First-principles data

* Ca<sub>3</sub>MgNi<sub>2</sub>(201) surface in C2/m, top layer Ca, then Mg and 2 Ni and, on the other side, top layer Ca, then Ca and Ni: r2SCAN+rVV10 mean surface energy 0.67 J/m², mean tensile surface stress averaged over directions 0.0 N/m
* Y<sub>4</sub>MnSe<sub>7</sub>(101) surface in Cm, top layer Se, then Se, Se and Y and, on the other side, top layer Se, then Se and Se: r2SCAN+rVV10 mean surface energy 0.61 J/m², mean tensile surface stress averaged over directions 0.8 N/m
* Sn<sub>7</sub>GeO<sub>16</sub>(110) surface in Immm, top layer 4 O, then Sn<sub>3</sub>Ge and, on the other side, top layer 4 O, then 4 Sn: DFT-r2SCAN mean surface energy 1.38 J/m², mean tensile surface stress averaged over directions 2.0 N/m
* Mg4P6N12Se in I-43m, (211) surface, ending in half a plane of N over N and, on the other side, ending in half a plane of N over 2 P: DFT-r2SCAN mean surface energy 2.12 J/m², mean tensile surface stress averaged over directions -0.1 N/m
* Pt<sub>8</sub>In<sub>2</sub>As(100) surface in P4/mmm, top layer Pt<sub>5</sub>As, then Pt<sub>3</sub>In<sub>2</sub> and, on the other side, top layer Pt<sub>3</sub>In<sub>2</sub>, then Pt<sub>5</sub>As: DFT-r2SCAN mean surface energy 1.68 J/m², mean tensile surface stress averaged over directions 1.9 N/m
* Mn13Si3 in P4mm, (101) surface, ending in Mn6Si2 over Mn7Si and, on the other side, ending in Mn7Si over Mn6Si2: DFT-r2SCAN mean surface energy 1.66 J/m², mean tensile surface stress averaged over directions -0.4 N/m
* Ca<sub>3</sub>TaO<sub>6</sub>(11-20) surface in R-3, top layer O, then Ca and, on the other side, top layer O, then 2 Ca: DFT-r2SCAN mean surface energy 0.81 J/m², mean tensile surface stress averaged over directions 0.5 N/m
* PdSn<sub>3</sub>(001) surface in Cmce, top layer 2 Pd, then 3 Sn and, on the other side, top layer 3 Sn, then 3 Sn: DFT-r2SCAN mean surface energy 0.73 J/m², mean tensile surface stress averaged over directions 0.6 N/m
* Zr<sub>6</sub>CON(001) surface in P4<sub>2</sub>nm, top layer Zr<sub>2</sub>N, then Zr<sub>2</sub>C and, on the other side, top layer Zr<sub>2</sub>O, then Zr<sub>2</sub>C: DFT-r2SCAN mean surface energy 2.09 J/m², mean tensile surface stress averaged over directions 0.6 N/m
* LuRu<sub>3</sub>O<sub>9</sub>(010) surface in P2<sub>1</sub>/m, top layer 2 O, then O and, on the other side, top layer LuO<sub>3</sub>, then 2 O: DFT-r2SCAN mean surface energy 1.32 J/m², mean tensile surface stress averaged over directions 0.1 N/m
* Pt2TbSi in Pnma, #62, (010) face, terminated by half a layer of Pt over Pt and, on the other side, terminated by half a layer of Pt over TbSi: DFT-r2SCAN mean surface energy 1.86 J/m², mean tensile surface stress averaged over directions -0.1 N/m
* V2CrGe in P42/mmc, (001) surface, ending in Cr over V2Ge and, on the other side, ending in V2Ge over Cr: DFT-r2SCAN mean surface energy 2.42 J/m², mean tensile surface stress averaged over directions 1.5 N/m
* YbCoC2 in Amm2, (011) surface, ending in Yb over C and, on the other side, ending in Co over C: DFT-r2SCAN mean surface energy 2.01 J/m², mean tensile surface stress averaged over directions 0.4 N/m
* NbRu<sub>2</sub>Ir(001) surface in P4/mmm, top layer NbIr, then 2 Ru and, on the other side, top layer 2 Ru, then NbIr: DFT-r2SCAN mean surface energy 3.16 J/m², mean tensile surface stress averaged over directions 3.1 N/m
* Ca<sub>3</sub>RuO<sub>6</sub>(10-11) surface in R-3, top layer O, then Ca and, on the other side, top layer CaO<sub>2</sub>, then Ru: DFT-r2SCAN mean surface energy 0.97 J/m², mean tensile surface stress averaged over directions -0.5 N/m
* A15 Mo<sub>3</sub>Pt(100) surface in Pm-3n, top layer Mo<sub>2</sub>Pt, then Mo and, on the other side, top layer Mo, then Mo<sub>2</sub>Pt: DFT-r2SCAN mean surface energy 2.89 J/m², mean tensile surface stress averaged over directions 2.6 N/m
* CdZnSn2As4 in I-4, (101) surface, ending in As over Zn, As and Sn and, on the other side, ending in Cd over As: r2SCAN+rVV10 mean surface energy 0.88 J/m², mean tensile surface stress averaged over directions 0.8 N/m
* hexagonal barium titanium oxide(10-12) surface, top layer 2 O, then Ba<sub>3</sub>O<sub>3</sub> (out of Ba<sub>4</sub>O<sub>4</sub>), Ti and O and, on the other side, top layer 2 O, then BaO (out of Ba<sub>4</sub>O<sub>4</sub>), Ti and O: DFT-r2SCAN mean surface energy 1.18 J/m², filled surface states above valence top 0.44 eV, mean tensile surface stress averaged over directions 0.1 N/m
* SrAu<sub>4</sub>Al<sub>8</sub>Si(001) surface in P4mm, top layer half a plane of Sr, then Si and, on the other side, top layer half a plane of Sr, then Au: DFT-r2SCAN mean surface energy 1.10 J/m², mean tensile surface stress averaged over directions 0.8 N/m
* Sc5Rh4Si10 in P4/mbm, (221) surface, ending in half a plane of Si over Sc and, on the other side, ending in half a plane of Si over ScSi4: DFT-r2SCAN mean surface energy 1.54 J/m², mean tensile surface stress averaged over directions 1.1 N/m
* gamma′-Fe<sub>3</sub>PtN(110) surface, top layer FePtN, then 2 Fe and, on the other side, top layer 2 Fe, then FePtN: DFT-r2SCAN mean surface energy 2.12 J/m², mean tensile surface stress averaged over directions 0.2 N/m
* Ru<sub>3</sub>Sn<sub>7</sub>(110) surface in Im-3m, top layer Sn, then Ru and, on the other side, top layer Ru, then Sn: DFT-r2SCAN mean surface energy 1.19 J/m², mean tensile surface stress averaged over directions 0.9 N/m
* Nb<sub>2</sub>RuPtSn<sub>2</sub>(001) surface in I-42d, top layer Nb<sub>2</sub>Sn<sub>2</sub>, then RuPt and, on the other side, top layer RuPt, then Nb<sub>2</sub>Sn<sub>2</sub>: DFT-r2SCAN mean surface energy 2.23 J/m², mean tensile surface stress averaged over directions 1.6 N/m
* Hf<sub>3</sub>NbAl<sub>8</sub>(10-11) surface in R3m, top layer half a plane of Al, then Hf, 3 Al, Hf, Al and Nb and, on the other side, top layer half a plane of Al, then Hf, 3 Al and Nb: DFT-r2SCAN mean surface energy 1.70 J/m², mean tensile surface stress averaged over directions 2.6 N/m
* Gd<sub>3</sub>MoO<sub>7</sub>(011) surface in P2<sub>1</sub>2<sub>1</sub>2<sub>1</sub>, top layer half a plane of O, then O, O, 2 O, 2 O, 3 Gd, 2 Mo, 3 Gd, 2 O, 2 O, O, O, 2 O and 2 O and, on the other side, top layer half a plane of O, then 2 O, O, 3 O, 2 Gd, Gd<sub>2</sub>Mo<sub>2</sub>, 2 Gd, 3 O, O, 2 O, 2 O and O: r2SCAN+U mean surface energy 1.00 J/m², filled surface states above valence top 0.82 eV, mean tensile surface stress averaged over directions 1.8 N/m
* Ba3CaBi2O9 in P-3m1, (0001) surface, ending in BaO3 over Bi and, on the other side, ending in Bi over 3 O: DFT-r2SCAN mean surface energy 1.38 J/m², mean tensile surface stress averaged over directions 0.2 N/m
* Co<sub>6</sub>Ge<sub>2</sub>B(031) surface in Amm2, top layer Co, then Co and Co and, on the other side, top layer 2 Co, then Ge: DFT-r2SCAN mean surface energy 1.78 J/m², mean tensile surface stress averaged over directions 1.0 N/m
* Ca2Co12P7 in P-6, (10-10) surface, ending in CoP over Co and, on the other side, ending in Co over P and Ca: DFT-r2SCAN mean surface energy 1.71 J/m², mean tensile surface stress averaged over directions 0.8 N/m
* Eu<sub>2</sub>Co<sub>12</sub>P<sub>7</sub>(11-20) surface in P-6, top layer CoP, then P and, on the other side, top layer Co, then Eu<sub>2</sub>P: DFT-r2SCAN mean surface energy 1.90 J/m², mean tensile surface stress averaged over directions 1.2 N/m
* Sr2Ag3Au in Cm, (001) surface, ending in Ag over Ag and Sr and, on the other side, ending in Ag over SrAu: DFT-r2SCAN mean surface energy 0.67 J/m², mean tensile surface stress averaged over directions 0.3 N/m
* pyrochlore Ir2Bi2O7, (111)-oriented surface, outermost layer 3 O, subsurface BiIr3 and, on the other side, outermost layer 3 O, subsurface O: DFT-r2SCAN mean surface energy 1.16 J/m², mean tensile surface stress averaged over directions 2.1 N/m
* MnFe<sub>14</sub>Ga(001) surface in Cmmm, top layer 2 Fe, then 2 Fe and 4 Fe and, on the other side, top layer MnFe<sub>2</sub>Ga, then 2 Fe: DFT-r2SCAN mean surface energy 2.11 J/m², mean tensile surface stress averaged over directions 1.4 N/m